DFT results

PBEsol ΔSCF on r2SCAN geometries gives Zr on Ge's site in rutile GeO2 (P42/mnm) (charge 0, atom: O with 2 Ge at 1.86 to 1.87 Å and 1 Zr at 2.04 Å, 2.0 Å from the defect) (remark: such values missed their lab check) an O 1s BE shift vs. pristine crystal of -0.34 eV.

B2GP-PLYP-D3(BJ)//ωB97X-D3(BJ) gives gaseous Hf(NMe2)2(OH)2 (name: bis(dimethylamido)dihydroxohafnium) (remark: not checked against measurements) an ionisation energy (vertical) of 7.56 eV and an adiabatic ionization energy (AIE) of 7.08 eV.

r2SCAN+rVV10 with PBEsol's Born charges and ε∞ predicts that rutile TiO2 ((100) film strained 25% of the way to the lattice of RuO2, space group Pnnm, the ideal rutile cell's axes, single domain at 0 K and fixed strain) (remark: this method missed its lab check; functionals disagree on whether it's polar; its symmetry isn't settled; undoped rutile TiO2 comes out much too soft) has an avg. static dielectric constant κ of 700, a static dielectric constant ε_s normal to the film plane of 396, a static k-value in the a direction of 396, a static dielectric constant along b of 368 and a static relative permittivity along the c axis of 1330.

ωB97M-V//ωB97X-D3(BJ) predicts that the gas-phase dissociation Mg(allyl)⁻ → Mg + allyl⁻ (remark: not checked against measurements) has a 0 K dissociation energy of 1.00 eV.

ωB97X-D3(BJ) gives gaseous Al(O2CH)2 (name: bis(formato)aluminium) a minimum Al–O distance between central atom and ligand of 1.908 angstrom, a largest Al–O separation between centre and ligand of 2.008 angstrom, a θ_min(O–Al–O) of 67 ° and a largest ∠O–Al–O of 151 °.

r2SCAN-D4//ωB97X-D3(BJ) predicts that gaseous TiH2 (name: titanium dihydride) (remark: the singlet is spin-contaminated, so the true gap is probably about twice this) has a singlet energy relative to the triplet (without ZPE) of 0.44 eV.

LAK on r2SCAN geometries gives a Zn atom (bonded to 4 O; 2.69 Å from the defect) at interstitial H (charge +1; as a hydroxyl; nearest metals Ga at 2.4 Å, Zn at 2.5 Å, In at 2.5 Å, Zn at 2.7 Å and In at 2.7 Å) in amorphous In-Ga-Zn oxide (In:Ga:Zn = 4:2:3) (remark: such values missed their lab check; a learned potential made the glass) an electric quadrupole interaction constant C_Q(⁶⁷Zn) of 26.3 MHz.

LAK on r2SCAN geometries gives an O atom (neighbours Zn at 1.91 Å (which has 4 O), Zn at 1.93 Å (4 O), In at 2.12 Å (5 O); H at 2.28 Å; 2.28 Å from the defect) at interstitial H (charge 0; as H on metal; nearest metals Zn at 1.7 Å, In at 2.4 Å, Ga at 2.5 Å, Ga at 2.6 Å and In at 3.0 Å) in a-InGaZnO4 cooled at a rate of 3 × 10¹² K/s (remark: a learned potential made the glass; this form is never the stable one in HSE06) a ¹⁷O isotropic hfcc of -50.0 MHz, a ¹⁷O hyperfine coupling A_xx (smallest-magnitude principal value) of -18.0 MHz, a principal value of A(¹⁷O) with the second-largest magnitude of -18.0 MHz and a largest-magnitude ¹⁷O A-tensor principal component of -113 MHz.

r2SCAN+rVV10//rev-vdW-DF2 gives the reaction SiClF2* → SiClF* + F* on Ni-terminated δ-Ni2Si(100) (axes b < a < c) (remark: the same calculation in rev-vdW-DF2 missed its lab check) an E_TS − E_IS, with the adsorbed reactant as initial state of 1.12 eV.

B3LYP-D4/C-PCM predicts that the second transition state in the aqueous cleavage of the Si-O bond of Si(OH)3-OZr(OH)3 (a cluster model of a silicate of Zr) by HF (3 further explicit waters, etchant at 1 mol/L, associative path; at this point: Si-O breaks) has a Si–O distance to the leaving group of 2.237 angstrom and an imag. freq. (abs. value) of 164 1/cm.

DFT (r2SCAN) gives hcp Ru (11-22)[1-100] symmetric tilt grain boundary containing Mo (solute coverage of one atom per 0.95 nm²) (remark: not checked against measurements; the host has moments that may be an artifact) a segregation energy to the free surface, referenced to a substitutional solute in bulk Ru, without solute migration to another surface site after cleavage (negative favours segregation) of 0.05 eV.

B2GP-PLYP-D3(BJ)//ωB97X-D3(BJ) predicts that the gas-phase dissociative ionization e⁻ + AlH3(C2H4) → AlH2(C2H4)⁺ + H + 2 e⁻ (remark: not checked against measurements) has a thermochemical onset at 0 K of 9.55 eV.

r2SCAN molecular dynamics gives the C knock-on in cubic C (#227) (PKA coordinated by 4 C, 184-atom supercell, 0 K, recoil direction [-1 -0.52 -0.09], 43° from the direction to a bonded neighbor, impact parameter 0.8 Å with the C atom 2.4 Å ahead, single trajectory, PKA energy 39.1 eV) a primary knock-on atom (PKA) kinetic energy E_k at a simulation time of 2.25 fs of 32.75 eV, a primary knock-on atom (PKA) kinetic energy E_k at a simulation time of 3.17 fs of 28.33 eV, a primary knock-on atom (PKA) kinetic energy E_k at a simulation time of 5.17 fs of 22.29 eV, a primary knock-on atom (PKA) kinetic energy E_k at a simulation time of 7.45 fs of 16.90 eV, a primary knock-on atom (PKA) kinetic energy E_k at a simulation time of 10.75 fs of 6.72 eV and a primary knock-on atom (PKA) kinetic energy E_k at a simulation time of 15.98 fs of 0.36 eV.

ωB97M-V/SMD//B3LYP-D4 predicts that the aqueous oxidation of the Ge-Si bond of GeH2(SiH3)-SiH3 (a cluster model of SiGe) by ClO⁻ (3 further explicit waters, etchant at 1 mol/L, one-step oxidation) (remark: this method missed its lab check; the change with temperature is unreliable; ωB97M-V's barriers for Ge and SiGe are far above those from measured etch rates) has a ΔG‡ at 80 °C (maximum rise in G from the reactants or any prior minimum) of 67.6 kJ mol⁻¹ and a log10(k_Eyring/s⁻¹) per bond at 80 °C with 1 mol/L etchant of 2.9.

RPBE//r2SCAN+rVV10 predicts that the etch step (*Ge)GeCl3 + *Ge-Cl → *Ge-*Ge + GeCl4(g), where the two that stay were already bonded before the step (GeCl4 leaving, with a neighbour's Cl; once the site has reacted with 2 Cl2) on Ge(100)-(2×1), with one Cl on each dimer atom (1.28 nm² cell) (remark: not checked against measurements; includes the strain of a crowded layer) has a reaction energy to the adsorbed products, before desorption of -1.39 eV.

RPBE at r2SCAN's lattice gives the H(i)–Al(Hf) complex in monoclinic HfZrO4 (#7) (polar orthorhombic phase, Hf and Zr in alternate (001) planes, charge 0, C1 symmetry, local vibrational mode: the highest of 2, mainly a stretch of O-H) a harmonic vibrational frequency of 3344 1/cm.

PBEsol on r2SCAN+rVV10 geometries gives a (10-10) slab in vacuum with 6 cation layers cleaved from bulk wurtzite AlN (space group P6_3mc) (after in-plane lattice relaxation, areas referred to the as-cut slab, bare surfaces) (remark: not checked against measurements) a surface energy (mean of both faces) of 2.3 J/m², a relative energy (bulk P63mc wurtzite taken as zero) of 373.2 meV per cation and a magnitude of the vacuum-level offset between the two faces of 0.00 eV.

DFT (r2SCAN) gives a C(i) center in zinc-blende SiGe (0 charge state in the ordered alloy) (remark: such values missed their lab check; one k-point can split like atoms by about 0.3 eV; the frozen core may make Si's shifts 10 to 20% too large) an initial-state Si 2p core-level binding-energy shift relative to the perfect crystal, averaged over 2 atoms 1.8 Å from the defect center of -0.04 eV, an initial-state Si 2p core-level binding-energy shift relative to the perfect crystal, averaged over 2 atoms 3.5 Å from the defect center of -0.01 eV and an initial-state Si 2p core-level binding-energy shift relative to the perfect crystal, averaged over 2 atoms 3.7 Å from the defect center of -0.11 eV.

r2SCAN ΔSCF on r2SCAN+rVV10 geometries gives a C atom (in C2H3O2; bonded to 2 O and C) of reacted acetic acid (split into C2H3O2 (on Zr) and H (on O)) on hydroxylated (-111) face of monoclinic-phase ZrO2 bearing 4.5 bridging OH groups per square nanometer (0.75 nm⁻² coverage) (remark: not checked against measurements; other products may be lower; less sure, as electrons probably drifted into a level that the hole pulls down) a C 1s BE shift (reference: C attached to C and 2 O in AcOH vapor) of -1.80 eV and a ΔBE_final-state(C 1s) vs. C bonded to 2 O and C in AcOH(g) of -1.86 eV.

r2SCAN-D4/SMD//B3LYP-D4 gives the rupture of the Si–N bond of Si(NHSiH3)(OSiH3)(OH)-NHSiH3 (a model cluster for silicon oxynitride) by a water molecule with the aid of H3PO4 in aqueous solution (3 added explicit waters, c(etchant) = 1 mol/L, along the associative path) (remark: this method missed its lab check; the change with temperature is unreliable; ωB97M-V's Si-N barriers are far below those from measured etch rates) a log10(k_Eyring/s⁻¹) per bond at 80 °C with 1 mol/L etchant of 3.9 and a log10(k_Eyring/s⁻¹) per bond at 160 °C with 1 mol/L etchant of 3.5.

transition-state theory on rev-vdW-DF2//r2SCAN+rVV10 predicts that the reaction N-H* + Hf(NEtMe)4 → N-Hf(NEtMe)3* + HNEtMe (Hf(NEtMe)4 = tetrakis(ethylmethylamido)hafnium) at a full inhibitor layer of acetic acid (bound by AcOH + NH2* → C2H3O2* + NH3; 4.3 per nm²) on amorphous Si3N4 with 4.3 NH2 and 4.3 NH per nm² (1.16 nm² cell, gas at 10 Pa) (remark: not checked against measurements; crowded by its periodic images; its edge-sharing tetrahedra may be unusually reactive; one patch of a glass that a learned potential made; the slab has a lower form; with estimated vibrations) has an Arrhenius activation energy of the reaction from the adsorbed state at 250 °C of 2.09 eV and a log10 k_fwd (k_fwd in s⁻¹, adsorbed reactant) at 250 °C of -10.2.

r2SCAN+rVV10 predicts that m-phase ZrO2 (P21/c), Si dopant at 6.25% of cation sites, non-charge-compensated O vacancies at 3.12% of O sites (fully relaxed, single Zr30Si2O62 SQS) (remark: not checked against measurements) has a shortest cell edge in the pseudocubic setting of 5.147 angstrom, a length of the middle pseudocubic axis of 5.169 angstrom and a largest pseudocubic lattice parameter of 5.355 angstrom.

collision-limit rate theory on PBE0-D3(BJ)//ωB97X-D3(BJ) gives the gas-phase proton-transfer reaction WOF4 + HCOOH → WO(HCOO)F3 + HF (remark: the same calculation in ωB97M-V missed its lab check on rates; no saddle was found, and the real rate may be far lower) a log10 of an upper limit on the rate constant (cm³ molecule⁻¹ s⁻¹) at 100 °C in the high-pressure limit of -13.3, a log10 of an upper limit on the rate constant (cm³ molecule⁻¹ s⁻¹) at 200 °C in the high-pressure limit of -12.7, a log10 of an upper limit on the rate constant (cm³ molecule⁻¹ s⁻¹) at 300 °C in the high-pressure limit of -12.2 and a log10 of an upper limit on the rate constant (cm³ molecule⁻¹ s⁻¹) at 400 °C in the high-pressure limit of -11.9.

rev-vdW-DF2 predicts that P in place of one Si atom 4.2 Å below the Si-terminated TaSi2(10-12) surface has a vertical offset of P above the highest atoms of the clean substrate of -4.18 angstrom, an off-site displacement of P of 0.03 angstrom, a shortest P–Ta distance of 2.53 angstrom, a shortest P–Si distance of 2.60 angstrom, a net charge on phosphorus (Bader partitioning) of -0.94 e and a maximum host-atom displacement Δr_max of 0.08 angstrom.